Computed values

Fe_In + H near the interface of amorphous HfO2 on amorphous In2O3, 3.0 Å into the a-In2O3 from interface 1 / TASK (remark: one site in one model; a metastable level in HSE06; the glass itself may hold the carrier; includes a wider rearrangement of the stack; involves a charge at which the stack's own anions bond to each other; not checked against measurements) / +3/+2 trap level above the valence band edge of amorphous In2O3 0.75 eV